Compound	Case	Method	Remark	Spin-up minus spin-down s-electron count in the atomic PAW sphere [electrons]	p-orbital spin population in the atom's PAW sphere [electrons]	n_d↑ − n_d↓ in the atom's PAW sphere [electrons]
amorphous In-Zn oxide (In:Zn = 1:1)	Zn atom (neighbours O at 1.93, 1.97 and 2.01 Å; nearest metal Zn at 2.78 Å; 1.67 Å from the defect) with the most spin in its sphere at an O vacancy (charge +1; the missing O was bonded to 1 In and 2 Zn; nearest metals Zn at 1.7 Å, Zn at 1.9 Å, In at 2.1 Å, Zn at 3.4 Å and Zn at 3.5 Å)	HSE06 on r2SCAN geometries	a learned potential made the glass; this form is never the stable one in HSE06	0.054	0.056	0.000
amorphous multicomponent oxide with In, Ga and Zn cations in a mole ratio of 3:2:1	In atom (neighbours O at 2.08, 2.12, 2.13 and 2.22 Å; nearest metal Ga at 2.95 Å; 5.17 Å from the defect) at an O vacancy (charge +1; the missing O was bonded to 1 In, 1 Ga and 1 Zn; nearest metals Zn at 2.1 Å, In at 2.4 Å, Ga at 2.4 Å, Ga at 2.6 Å and Zn at 3.2 Å)	r2SCAN	a learned potential made the glass; this form is never the stable one in HSE06	0.040	0.046	0.015